Computed values

Ge: germanium with 1 As added and 2 Ge removed, in charge state +1, structure 2c0437 by PBEsol → energy relative to the starting structure -0.18 eV
BN: monolayer hexagonal BN with 2 C and 2 O added, structure 02d207 by PBEsol → energy relative to the starting structure 2.16 eV
Si: the Si(001) surface with 2 F and 1 Si added, structure c6ad65 by PBEsol → energy relative to the starting structure -0.33 eV
HfO2: polar orthorhombic HfO2 with 1 Al, 1 La and 1 O added, and 2 Hf removed, in charge state −2, structure de2065 by PBEsol → energy relative to the starting structure -0.51 eV
SiC: 4H-SiC with 2 N and 1 H added, and 3 C removed, in charge state +1, structure f5fa42 by PBEsol → energy relative to the starting structure -2.07 eV
Al2O3: α-Al2O3 with 1 Hf, 2 O and 1 H added, and 1 Al removed, in charge state +2, structure 84e5d9 by PBEsol → energy relative to the starting structure 0.76 eV
AlN: AlN with 1 Ge, 1 O and 1 H added, and 1 Al and 2 N removed, structure 2397bd by DFT-r2SCAN → energy relative to the starting structure -3.20 eV
MoS2: monolayer MoS2 with 2 Mo and 1 Pd added, structure 77e3a4 by PBEsol → energy relative to the starting structure 5.42 eV
InP: the InP(110) surface with 2 O and 4 H added, and 1 P removed, structure 0a2e3a by PBEsol → energy relative to the starting structure -2.10 eV
TiN: the TiN(001) surface with 1 N and 4 O added, structure 0e962f by PBEsol → energy relative to the starting structure -7.14 eV
Ru: the Ru(0001) surface with 1 O, 2 Ru and 1 H added, structure 200b1f by PBEsol → energy relative to the starting structure -0.89 eV
WS2: monolayer WS2 with 3 W removed, structure eb7b40 by PBEsol → energy relative to the starting structure 0.29 eV
SiO2: α-quartz with 3 C and 1 H added, and 3 Si removed, in charge state +1, structure c9850f by PBEsol → energy relative to the starting structure 2.04 eV
GaN: GaN with 1 F, 1 N and 1 Si added, and 1 Ga removed, structure afb8c6 by PBEsol → energy relative to the starting structure -0.88 eV
C: diamond with 1 N, 2 Si and 1 H added, and 4 C removed, in charge state −1, structure 645117 by PBEsol → energy relative to the starting structure -0.11 eV